Computed values

Task: estimate the HSE06 result for Cd$_5$SeS$_4$ (Cmc2$_1$) (carriers: holes).
Answer: min[E$_{VB1}$(k) − E$_{VB2}$(k)] for the top two valence bands near the VBM (HSE06) 0.02 eV